Calculated properties

| formula | symmetry | case | functional | remark | result |
|---|---|---|---|---|---|
| HfSTe | P3m1 | sheet, 4 layers | PBE+D3(BJ) | doubtful | work function Φ 4.83 eV |
| SnSiO<sub>4</sub>(100) surface | I-4 | 7.9 Å film | DFT (PBE) | - | γ<sub>surf</sub> 0.42 J/m2 |
| Sc<sub>2</sub>SeTe<sub>2</sub> | - | neutral vacant Te site in a sheet, 35-atom cell | WC | doubtful | work function Φ 4.67 eV |
| 211 MAX phase Ti<sub>2</sub>AlC | - | P substitutional on C, 1 in 8 | AM05 | doubtful: it includes the strain energy of another functional's geometry | substitutional energy 1.05 eV |
| SnGe<sub>2</sub>N<sub>4</sub> | P2<sub>1</sub>/m | - | HSEsol | - | computed band gap 2.54 eV |
| Hf<sub>2</sub>Sn<sub>2</sub>S<sub>3</sub>Se<sub>5</sub> | Pm | - | PBE+D3(BJ) | - | average volume per atom 24.2 Å³ per atom |
| CdZn<sub>5</sub>O<sub>6</sub> | P3m1 | - | DFT-LDA | - | computed gap between the highest occupied and lowest unoccupied levels 0.108 eV |
| SnTe<sub>2</sub> (tin ditelluride) | Pa-3 | Br substitutional on Te, 1 in 16 | DFT-LDA | doubtful: it includes the strain energy of another functional's geometry | substitutional energy -1.46 eV |